First-principles data

The (110) facet of In₃Hf₂Mg (P4/mmm) (4.4 Å thin film) was studied in r2SCAN meta-GGA, where its work function equals 3.99 eV.
Within HSE06 hybrid DFT, a sheet of NbSn3S8 (remark: doubtful) is found to have a work function of 5.83 eV.
The (110) surface of MgAgSn (F-43m) (18.2 Å film) was studied in HSE06 hybrid DFT, where its work function equals 4.26 eV.
Within HSE06 hybrid DFT, the (001) facet of InY₂N (Cmcm) (12.0 Å thin film) is found to have a work function of 2.99 eV.
Within r2SCAN meta-GGA, the (001) facet of AlCu₃Ag₂ (P2/m) (13.1 Å thin film) is found to have a work function of 4.70 eV.
The (010) facet of RuHfSi (Pnma) (6.1 Å thin film) was studied in r²SCAN+SOC, where its work function equals 4.46 eV.
The (100) surface of LaPt2Ge (Pnma) (3.8 Å film) was studied in r²SCAN+SOC, where its work function equals 3.62 eV.
An isolated sheet of Co₃IrTe₈ (C2/m) (1 monolayer) was studied in r2SCAN meta-GGA (remark: doubtful), where its work function equals 5.11 eV.
A (001) slab of Sn₂Cu (around 12 angstroms thick, outermost tin swapped out for antimony) was studied in HSE12 (remark: doubtful), where its work function equals 4.60 eV.
Within HSE06 hybrid DFT, the (111) facet of Pd₂P (Fm3̄m) (9.8 Å thin film) is found to have a work function of 4.38 eV.
Within r²SCAN+rVV10, the (112̄0) facet of NiZr₂P₂ (P6₃/mmc) (7.5 Å thin film) is found to have a work function of 3.97 eV.
Within r²SCAN+SOC, the (001) facet of In₂Cu₃Pd₄ (C2/m) (15.9 Å thin film) is found to have a work function of 4.39 eV.